First-principles data

BaO(100) on a LaN(100) substrate by r2SCAN+rVV10 with HSE06 band edges => valence offset (film less substrate) -1.97 eV, conduction offset (film less substrate) 0.615 eV